Simulation summary

Within AM05, the neutral Au vacancy (next to 1 Ag, 5 Au, 3 In and 1 Sb) in Au₆AgIn₂Sb (#8) (30-atom simulation cell, with respect to the elemental phases) (remark: doubtful: it includes the strain energy of another functional's geometry) is found to have a defect formation energy of 0.68 eV.
Within PET-MAD-S 1.6 (machine-learned potential), the neutral Mg vacancy (site 2 of 2) in Mg₂Cd₃Te₅ (#8) (30-atom simulation cell, with respect to the elemental phases) is found to have a defect formation energy of 3.60 eV.
Co₇Pd₃ (#187) was studied in r2SCAN+rVV10, where its net spin magnetisation per cell equals 41.87 Bohr magnetons and its highest spin magnetic moment among all atomic sites equals 2.092 Bohr magnetons.
Within r2SCAN+D3(BJ)-ATM, Rb incorporated on the Cs sublattice in Cs₂ThCl₆ (#225) (substituted fraction x = 1/8) is found to have a computed width of the largest electronic gap close to E_F of 5.405 eV and a computed energy of the lowest unoccupied state relative to the highest occupied state of 5.405 eV.
Within BEEF-vdW, Si incorporated on the Bi sublattice in Ba₂In₂Bi₂P (#12) (substituted fraction x = 1/8) is found to have a mean density of states in a window of roughly ±0.4 eV centred on E_F of 0.304 states/eV per atom.
A neutral H interstitial in CaMnOS (Cmc21) (32-atom cell) was studied in BEEF-vdW (remark: not the ground state), where its net spin magnetisation per cell equals 39 Bohr magnetons and its highest spin magnetic moment among all atomic sites equals 4.319 Bohr magnetons.
The (001) surface of CsHg2GaTe4 (I222) (14.1 Å film) was studied in rMS-RPBEl, where its valence band maximum below the vacuum level equals 5.29 eV.
A (10-10) film of Mg2Ir3Sb (about 8 Å thick (on the ordered crystal's own axes), with Cd for the outermost Mg) was studied in DFT-LDA, where its mean density of states in a window of roughly ±0.2 eV centred on E_F equals 0.641 states/eV per atom.
Within HSE06 hybrid DFT, neutral interstitial Na in NaGeP (#160) (48-atom simulation cell, with respect to the elemental phases) (remark: doubtful: it includes the strain energy of another functional's geometry) is found to have a defect formation energy of 1.63 eV.
A neutral Ge-on-Ca antisite defect in CaGeN (#129) (24-atom simulation cell, with respect to the elemental phases) was studied in vdW-DF3-opt1 (remark: doubtful: it includes the strain energy of another functional's geometry), where its defect formation energy equals 3.78 eV.
Within GGA-PBEsol, YNi₃Si₂ (#191) is found to have a lattice constant a of 5.109 Å, a lattice parameter c of 3.597 Å, a ρ of 6.560 g/cc, a mean nearest-neighbor separation of 2.430 Å and an average distance d_avg from Y to the 18 nearest atoms of 3.066 Å.
Within HSE06 hybrid DFT, Ir incorporated on the Ru sublattice in V₂MoRu (#123) (substituted fraction x = 1/8) is found to have a mean density of states in a window of roughly ±0.4 eV centred on E_F of 0.444 states/eV per atom.
a NbW₂Mo(110) slab (#225) (11.2 Å slab) was studied in r2SCAN+SOC (remark: doubtful: it includes the strain energy of another functional's geometry), where its surface energy γ equals 3.15 J m⁻².
Within GGA-PBEsol, an Y₂ZrCo₂(100) slab (#71) (3.8 Å slab) is found to have a surface energy γ of 1.44 J m⁻².
Nb6WPt (I4/mmm) was studied in GGA-PBEsol, where its mean atomic volume equals 16.9 Å³/atom.
Within r2SCAN meta-GGA, P substituting for Se in Mg3CdSe4 (P-43m) (1 in 16) is found to have an energy of substitution of 3.18 eV.
a VP₄(001) slab (#15) (10.8 Å slab) was studied in GGA-PBEsol, where its mean density of states in a window of roughly ±0.2 eV centred on E_F equals 0.465 states/eV per atom.
Within HSE06 hybrid DFT, Y₃AuAl₃Si₂ (#189) (remark: doubtful: it includes the strain energy of another functional's geometry) is found to have a ΔH_f of -0.78 eV atom⁻¹.
Ti substituting for Sb in a sheet of SbBO3 (1 in 6) was studied in HSE06 hybrid DFT, where its energy of substitution equals -3.57 eV.
Within HSE06 hybrid DFT, Pt₃Cu₁₆Au₂Zn₃ (#1) (middle dopant–dopant configuration) (remark: doubtful: it includes the strain energy of another functional's geometry) is found to have a pairwise interaction energy ΔE_int (positive = repulsive) of -0.043 eV.
Within r2SCAN+rVV10, neutral interstitial H in PbP₂O₆ (#14) (calculated in a cell of 72 atoms) is found to have a net spin magnetisation per cell of 1 Bohr magnetons and a highest spin magnetic moment among all atomic sites of 0.217 Bohr magnetons.
Ge incorporated on the Se sublattice in 1T-VSe₂ (substituted fraction x = 1/18) was studied in PET-OMat-S (machine-learned potential) (remark: doubtful: it includes the strain energy of another functional's geometry), where its energy of substitution equals 1.87 eV.
Within optB86b-vdW, the neutral Pd vacancy (next to 4 Mg, 6 Pd and 4 Sc) in MgSc₂Pd₃ (#123) (24-atom simulation cell, with respect to the elemental phases) (remark: doubtful: it includes the strain energy of another functional's geometry) is found to have a defect formation energy of 2.05 eV.
Within SevenNet-0 (machine-learned potential), WPt₃Ni (#15) is found to have an isotropic shear modulus μ (Hill approximation) of 55.69 GPa, a Young's modulus (Voigt–Reuss–Hill average) of 155.2 GPa, a Poisson's ratio (Hill) of 0.393, a longitudinal sound velocity v_l (polycrystalline) of 4.113 km/s, a shear sound speed (polycrystalline) of 1.726 km/s and a Debye temperature from elastic constants of 237.2 K.
Within rev-vdW-DF2, SnPd7Te8 (P3m1) (close pair) (remark: doubtful: it includes the strain energy of another functional's geometry) is found to have a pairwise interaction energy ΔE_int (positive = repulsive) of -0.194 eV.
Re incorporated on the Mn sublattice in Zr₂MnCu (#123) (substituted fraction x = 1/8) was studied in HSE06 hybrid DFT, where its mean density of states in a window of roughly ±0.4 eV centred on E_F equals 0.633 states/eV per atom.
CdZn₂STe₂ (#119) was studied in GW (G0W0@r2SCAN), where its computed width of the largest electronic gap close to E_F equals 1.686 eV and its computed energy of the lowest unoccupied state relative to the highest occupied state equals 1.686 eV.
Within BLYP, a (010) film of Pt₅In (thickness of about 12 Å, with substitution of the outermost Pt by Ag) is found to have an electron work function of 3.72 eV.
A neutral N interstitial in V2AlN (R-3m) (28-atom cell) was studied in vdW-DF2, where its mean density of states in a window of roughly ±0.4 eV centred on E_F equals 0.822 states/eV per atom.
The (110) surface of Ta5Pt (C2/m) (6.3 Å film) was studied in r2SCAN+SOC (remark: doubtful: it includes the strain energy of another functional's geometry), where its surface energy γ equals 2.96 J m⁻².
The (100) surface of CoPt8 (I4/mmm) (8.2 Å film) was studied in PBEsol+DMFT, where its computed band gap equals 0.00 eV.
CuI₃ (#2) was studied in SCAN+rVV10, where its mean density of states in a window of roughly ±0.4 eV centred on E_F equals 0.523 states/eV per atom.